Simulation summary

r²SCAN+rVV10 run on ordered CrBr0.5Cl1.5 in Pm, no. 6 finished: density = 3.46 g/cm3, decomposition energy (negative if stable) = 10 meV atom⁻¹, E_coh = 3.47 eV per atom